formula	space group	system	theory	remark	result
ZrSi	Cmmm	at the lattice parameters of NbSi	DFT-r2SCAN	-	average nearest-neighbor distance 2.590 Å; ⟨dNN⟩ (Zr site, 12-fold coordination) 2.845 Å
Si7C	Pmm2	at the lattice parameters of Ge7C	DFT-r2SCAN	-	average nearest-neighbor distance 2.223 Å; first-shell ⟨d⟩ at the Si site 2.364 Å
CrCo4Rh2Pd	P-4m2	on the lattice of CrIr4Rh2Pd	DFT-PBEsol	doubtful	average nearest-neighbor distance 2.641 Å; ⟨dNN⟩ (Co site, 12-fold coordination) 2.681 Å
TaNaF6	P42/mcm	+2.25% [001]/[110] shear strain	DFT-HSE06	-	average nearest-neighbor distance 1.961 Å; shortest Na–neighbor distance in the first coordination shell 2.359 Å; maximum distance from Na to its first-shell neighbors 2.372 Å
KRbS5	Cm	at the lattice parameters of RbKSe5	DFT-PBEsol	-	average nearest-neighbor distance 2.411 Å; first-shell ⟨d⟩ at the S site 2.481 Å
Tl2LaAcTe3Se	C2/m	+1% (001) biaxial strain, out-of-plane dimension fixed	DFT-HSE06	-	average nearest-neighbor distance 3.244 Å; shortest Te–neighbor distance in the first coordination shell 3.256 Å; maximum distance from Te to its first-shell neighbors 3.518 Å
Ni10Mn	C2/m	ε = +3.6% along [010], all other strain components zero	DFT-PBEsol	-	average nearest-neighbor distance 2.446 Å; shortest Mn–neighbor distance in the first coordination shell 2.464 Å; maximum distance from Mn to its first-shell neighbors 2.515 Å
HgRb2Cs2Sb2	R-3m	at the lattice parameters of Cs2K2HgSb2	DFT-PBEsol	-	average nearest-neighbor distance 3.290 Å; ⟨dNN⟩ (Rb site, 12-fold coordination) 4.120 Å
AlB2-type CrB2	-	+3% (0001) biaxial strain, out-of-plane dimension fixed	DFT-PBEsol	-	average nearest-neighbor distance 1.935 Å; shortest B–neighbor distance in the first coordination shell 1.758 Å; maximum distance from B to its first-shell neighbors 1.758 Å
WIr3Co2	C2/m	-2.25% uniaxial strain along [001], other dimensions held	DFT-PBEsol	-	average nearest-neighbor distance 2.586 Å; shortest Ir–neighbor distance in the first coordination shell 2.567 Å; maximum distance from Ir to its first-shell neighbors 2.720 Å
CrAgLiO4	I-4	ε = +3.6% along [001], all other strain components zero	DFT-HSE06	-	average nearest-neighbor distance 1.796 Å; shortest O–neighbor distance in the first coordination shell 1.638 Å; maximum distance from O to its first-shell neighbors 1.638 Å
Cu5Al6	Immm	on the lattice of Pt5Al6	DFT-r2SCAN	-	average nearest-neighbor distance 2.606 Å; first-shell ⟨d⟩ at the Cu site 2.778 Å
Y2NiZn3	Pmm2	on the lattice of La2NiZn3	DFT-PBEsol	-	average nearest-neighbor distance 2.674 Å; ⟨dNN⟩ (Y site, 12-fold coordination) 3.162 Å
Ir7Sn	Fm-3m	on the lattice of Pt7Sn	DFT-r2SCAN	-	average nearest-neighbor distance 2.819 Å; ⟨dNN⟩ (Ir site, 12-fold coordination) 2.819 Å
PrPtPdAl	P63mc	on the lattice of PrPtPdIn	DFT-PBEsol	-	average nearest-neighbor distance 2.772 Å; ⟨dNN⟩ (Al site, 6-fold coordination) 2.731 Å
IrLaBa2O6	C2/m	+1% (001) biaxial strain, out-of-plane dimension fixed	DFT-r2SCAN	-	average nearest-neighbor distance 2.186 Å; shortest O–neighbor distance in the first coordination shell 1.980 Å; maximum distance from O to its first-shell neighbors 1.985 Å